Computed values

We ran r2SCAN on MgAl3O [P4/mmm] and found that its volume is 14 Å³ per atom.